## amorphous InGaO_x (In/Ga = 1/5), Ga atom (bonded to 4 O; 2.89 Å from the defect) at an O vacancy holding two H (charge 0; as two H on metals; the missing O was bonded to 3 Ga; nearest metals Ga at 2.0 Å, Ga at 2.1 Å, Ga at 2.5 Å, Ga at 3.4 Å and In at 3.5 Å)
r2SCAN meta-GGA results
remark: such values missed their lab check; a learned potential made the glass
⁷¹Ga quadrupole coupling constant (C_Q): -13.5 MHz
asymmetry parameter η of the electric field gradient tensor: 0.44